ZrSi2 (No. 63), W diffusion via vacancies, Zr-site substitution with a V_Zr partner, c < a < b setting | PBEsol on r2SCAN geometries (remark: not checked against measurements; an upper bound; activation energies built on it missed their lab check) | activation energy for migration in the [100] direction: 5.01 eV | upper-bound migration barrier for diffusion in the (010) plane: 5.28 eV | E_saddle,max (solute hops) − E_min (solute–vacancy pair): 4.62 eV
amorphous InGaZnO4 generated with a cooling rate of 270 K/ps, mean spectrum of 8 random O atoms, pristine, quenched model 5, 1 eV broadening, energies calibrated against the measured ZnO peak | LAK with a full core hole on r2SCAN geometries (remark: such values missed their lab check; a learned potential made the glass) | leading-edge position of the O K-edge XAS at σ_abs = 0.25 Mb: 532.01 eV | spectral centroid Ec of the oxygen K-edge absorption in the range 528 to 548 eV: 538.53 eV | O K-edge XAS peak position (1st of 2 peaks): 534.8 eV | hν at the 2nd of 2 O K-edge absorption maxima: 539.7 eV